Within DFT-r2SCAN, MgZnO₂, Pmc2₁ phase, with 12.5% of Zn replaced by Sn (2.6 × 10^21 cm^-3) (ordered alloy, periodic array of neutral dopants, at the undoped r2SCAN lattice, site symmetry m) (remark: not checked against measurements; the host is distorted throughout the cell) is found to have a mean NN distance dNN of Sn of 2.283 Å, a min. NN distance of Sn of 2.112 Å, a longest first-neighbour distance around the tin atom of 2.783 Å, an off-site displacement of the tin atom of 0.11 Å and a mean radius R1 of the replaced atom's first coordination shell in the dopant-free host of 1.982 Å.